Calculated properties

formula  theory  remark  result
MgTe₂O₅ (110) [Pbcn] on top of WSe₂ (0001) [P6₃/mmc]  r2SCAN+rVV10 with HSE06 band edges  -  valence band offset of MgTe₂O₅ with respect to WSe₂ -0.854 eV; conduction band offset of MgTe₂O₅ with respect to WSe₂ 1.00 eV
MgSe₂ (100) [Pa3̄] on top of Ag₂O (110) [Pn3̄m], lattice match 3  r2SCAN+rVV10 with HSE06 band edges  -  valence band offset of MgSe₂ with respect to Ag₂O -0.206 eV; conduction band offset of MgSe₂ with respect to Ag₂O 1.43 eV
PdF₄ (100) [Fdd2] on top of SnO₂ (101) [P4₂/mnm]  r2SCAN+rVV10 with HSE06 band edges  -  valence band offset of PdF₄ with respect to SnO₂ -0.375 eV; conduction band offset of PdF₄ with respect to SnO₂ -0.272 eV
La₂O₂S (0001) [P3̄m1] on top of RbHoSe₂ (112̄0) [R3̄m], lattice match 4  r2SCAN+rVV10 with HSE06 band edges  4f levels left out  valence band offset of La₂O₂S with respect to RbHoSe₂ -0.960 eV; conduction band offset of La₂O₂S with respect to RbHoSe₂ 0.559 eV
BaSe₃ (100) [P4̄2₁m] on top of ZnTe (110) [F4̄3m], lattice match 3  r2SCAN+rVV10 with HSE06 band edges  -  valence band offset of BaSe₃ with respect to ZnTe -0.669 eV; conduction band offset of BaSe₃ with respect to ZnTe -0.845 eV
F-43m InAs(100) on Fm-3m CsF(100)  r2SCAN+rVV10 with HSE06 band edges  -  valence band offset of InAs with respect to CsF 4.61 eV; conduction band offset of InAs with respect to CsF -2.44 eV
BaTe₃ (100) [P4̄2₁m] on top of BaTiO₃ (210) [P4mm], lattice match 2  r2SCAN+rVV10 with HSE06 band edges  -  valence band offset of BaTe₃ with respect to BaTiO₃ 1.91 eV; conduction band offset of BaTe₃ with respect to BaTiO₃ 0.00382 eV
BeO (101̄0) [P6₃mc] on top of Sr₄As₂O (110) [I4/mmm]  r2SCAN+rVV10 with HSE06 band edges  -  valence band offset of BeO with respect to Sr₄As₂O -4.59 eV; conduction band offset of BeO with respect to Sr₄As₂O 3.26 eV
HfZrO₄ (102) [P2₁] [ferroelectric hafnia (210)] on top of BaTiSi₃O₉ (112̄0) [P6̄c2]  r2SCAN+rVV10 with HSE06 band edges  -  valence band offset of HfZrO₄ with respect to BaTiSi₃O₉ 1.29 eV; conduction band offset of HfZrO₄ with respect to BaTiSi₃O₉ 1.94 eV
SnF₃ (111) [Fm3̄m] on top of Ba₃Nb₂O₈ (0001) [R3̄m]  r2SCAN+rVV10 with HSE06 band edges  -  valence band offset of SnF₃ with respect to Ba₃Nb₂O₈ 0.511 eV; conduction band offset of SnF₃ with respect to Ba₃Nb₂O₈ -1.71 eV
R-3c TeO3(01-12) on R-3c Al2O3(01-12)  r2SCAN+rVV10 with HSE06 band edges  -  valence band offset of TeO₃ with respect to Al₂O₃ -0.0728 eV; conduction band offset of TeO₃ with respect to Al₂O₃ -5.12 eV
ZnSe (110) [F4̄3m] on top of RbLaO₂ (101̄4) [R3̄m]  r2SCAN+rVV10 with HSE06 band edges  -  valence band offset of ZnSe with respect to RbLaO₂ 0.0966 eV; conduction band offset of ZnSe with respect to RbLaO₂ -2.31 eV
FeF₂ (101) [P4₂/mnm] on top of MgF₂ (101) [P4₂/mnm]  r2SCAN+rVV10 with HSE06 band edges  -  valence band offset of FeF₂ with respect to MgF₂ 4.63 eV; conduction band offset of FeF₂ with respect to MgF₂ -1.29 eV
AlGa₃N₄ (010) [Cm] [wurtzite (11-20)] on top of BaTiO₃ (010) [Amm2]  r2SCAN+rVV10 with HSE06 band edges  -  valence band offset of AlGa₃N₄ with respect to BaTiO₃ 1.46 eV; conduction band offset of AlGa₃N₄ with respect to BaTiO₃ 1.67 eV
LiF (100) [Fm3̄m] on top of Si (111) [Fd3̄m], lattice match 2  r2SCAN+rVV10 with HSE06 band edges  -  valence band offset of LiF with respect to Si -5.95 eV; conduction band offset of LiF with respect to Si 4.78 eV
AlInN₂ (110) [Pmc2₁] [wurtzite (10-10)] on top of ZnGa₂S₄ (100) [I4̄], lattice match 2  r2SCAN+rVV10 with HSE06 band edges  -  valence band offset of AlInN₂ with respect to ZnGa₂S₄ 1.31 eV; conduction band offset of AlInN₂ with respect to ZnGa₂S₄ 0.250 eV